[r²SCAN] Mg2PbSe2Te (Cmc21), on the lattice of Mg2CdSe2Te: hole effective mass (harmonic mean over directions) = 0.801 m₀
[PBEsol] BaO12Sr3Zr4 (P-42m), +1% biaxial strain in the (001) plane, other dimensions held (remark: doubtful): hole effective mass (harmonic mean over directions) = 3.018 m₀
[rVV10] C5H9NO6S (P-1), +1.5% uniaxial strain along [001] (remark: doubtful): hole effective mass (harmonic mean over directions) = 5.110 m₀
[PBEsol] orthorhombic cadmium diphosphide: hole effective mass (harmonic mean over directions) = 0.535 m₀
[GLLB-SC] C8H26Al2N4 (P-1), at 3 GPa: hole effective mass (harmonic mean over directions) = 3.296 m₀
[PBEsol] IrAlF6 (R-3) (remark: doubtful): hole effective mass (harmonic mean over directions) = 8.819 m₀
[PBEsol] Cd2SeTe (P-4m2): hole effective mass (harmonic mean over directions) = 0.120 m₀
[PBEsol] N4Sc2SnZn (Pm) (remark: doubtful): hole effective mass (harmonic mean over directions) = 1.617 m₀
[HSE06] B3N4Sb (Cm) (remark: doubtful): hole effective mass (harmonic mean over directions) = 0.801 m₀
[PBEsol] orthorhombic tin monosulfide (Pnma), -1.6% biaxial strain in the (001) plane (remark: doubtful: it relaxed to a cell whose proportions differ from the given one's by over 8%): hole effective mass (harmonic mean over directions) = 0.252 m₀, E_strain = 2.145 meV/atom, avg. in-plane stress (+ = tension) = -0.895 GPa [lab value: unstrained SnS (orthorhombic, Pnma): hole mass = 0.95 m_e (density-of-states)]
[HSE06+D3] BiNO2F6 (Cmmm) (remark: doubtful): hole effective mass (harmonic mean over directions) = 3.977 m₀
[r²SCAN] Br4I2K2Te (C2/m), -3% biaxial strain in the (010) plane: hole effective mass (harmonic mean over directions) = 1.000 m₀, E_strain = 4.849 meV/atom, avg. in-plane stress (+ = tension) = -0.655 GPa
[r²SCAN] BaGeNa2SSe3 (P1): hole effective mass (harmonic mean over directions) = 1.139 m₀, total energy with respect to the Cm-ordered phase = -3.421 meV/atom
[HSE06] CHo2N2O2 (P-3m1), at 5 GPa (remark: doubtful: the cells may be in different spin or electronic states, so their differences needn't come from the stated change): hole effective mass (harmonic mean over directions) = 2.913 m₀, maximum atom-resolved spin moment = 3.940 Bohr magnetons
[r2SCAN+D3(BJ)] C7H9NO2S (P1) (remark: doubtful): hole effective mass (harmonic mean over directions) = 4.088 m₀
[mBJ] HgO6Si2Zn (P3m1): hole effective mass (harmonic mean over directions) = 1.462 m₀, median energy of optical transitions = 9.905 eV
[vdW-DF-cx] LuInCl6 (C2/m) (remark: doubtful): hole effective mass (harmonic mean over directions) = 2.005 m₀
[r2SCAN+D3(BJ)] CH7Ga3O (P-1), -1.2% biaxial strain in the (010) plane (remark: doubtful): hole effective mass (harmonic mean over directions) = 1.049 m₀
[PBEsol] Al3O7V (R3m), on the lattice of Ga3VO7: hole effective mass (harmonic mean over directions) = 2.229 m₀
[r²SCAN] CaGa2Te4 (Cccm): hole effective mass (harmonic mean over directions) = 0.458 m₀
[PBEsol] HgK2SSe3Si (Cm) (remark: doubtful): hole effective mass (harmonic mean over directions) = 1.005 m₀
[r2SCAN+rVV10] C10H10O2S2 (C2/c), -1.5% biaxial strain in the (010) plane (remark: doubtful): hole effective mass (harmonic mean over directions) = 3.552 m₀
[PBEsol] O9Pb3SnTi2 (Cm): hole effective mass (harmonic mean over directions) = 0.605 m₀
[LDA] NbO5Ta (Pm), +2.4% biaxial strain in the (001) plane (remark: doubtful): hole effective mass (harmonic mean over directions) = 2.158 m₀